- gaseous Mn2(C4H14NSi2)4 (C4H14NSi2 has SMILES C[SiH](C)[N-][SiH](C)C), from the crystal with space group P-1, 1 formula unit per primitive cell: r2SCAN on an unrelaxed geometry taken from a crystal (remark: the crystal's bond lengths may be wrong, to judge by measurements) energy of the S = 5 state relative to the broken-symmetry S = 0 state 24.0 kJ/mol, energy of the broken-symmetry S = 1 state relative to the broken-symmetry S = 0 state 146.0 kJ/mol, energy of the S = 4 state relative to the broken-symmetry S = 0 state 165 kJ/mol, energy of the S = 3 state relative to the broken-symmetry S = 0 state 218 kJ/mol, energy of the S = 2 state relative to the broken-symmetry S = 0 state 364 kJ/mol, energy of the S = 0 state relative to the broken-symmetry S = 0 state 664 kJ/mol